HSE gives As on Ga's site near the interface of Al2O3 on In0.5Ga0.5As(110) (9.1 Å into the In0.5Ga0.5As from interface 2, the lower (110) face of In0.5Ga0.5As against Al2O3, at a site bonded to 4 As) (remark: one site in one model; this method missed its lab check) an ε_vert(+2→+1) − E_VBM(In0.5Ga0.5As) of 0.38 eV, a Franck-Condon shift in the final state of the +2 → +1 charge transition of 0.20 eV, an ε_vert(+1→+2) − E_VBM(In0.5Ga0.5As) of 0.00 eV, a Franck-Condon shift in the final state of the +1 → +2 charge transition of 0.19 eV and a 1D configuration coordinate offset ΔQ, charge states +2/+1 of 2.5 amu^½ Å.